- the gas-phase dissociative ionization e⁻ + Mo(NtBu)F2 → MoF2 + NtBu⁺ (rearranged) + 2 e⁻: r2SCAN-D4//ωB97X-D3(BJ) (remark: not checked against measurements) 0 K thermochemical limit for the reaction 10.75 eV
- gas-phase dissociative electron attachment e⁻ + SiF2(NHMe) → SiF(NHMe) + F⁻: CCSD(T)//ωB97X-D3(BJ) (remark: not checked against measurements) 0 K thermochemical limit for the reaction 1.13 eV
- the gas-phase dissociative electron attachment e⁻ + BH2Br → BH2⁻ + Br: PBE0-D3(BJ)//ωB97X-D3(BJ) (remark: not checked against measurements; a ground state's spin is unsure) 0 K thermochemical limit for the reaction 4.14 eV
- gas-phase electron-impact dissociative ionization SiH$_{2}$ClI + e⁻ → H⁺ + SiHClI + 2e⁻: ωB97M-V//ωB97X-D3(BJ) (remark: not checked against measurements) 0 K thermochemical limit for the reaction 17.25 eV